* MgIrP (space group P-6m2): optB88-vdW formation energy -0.51 eV atom⁻¹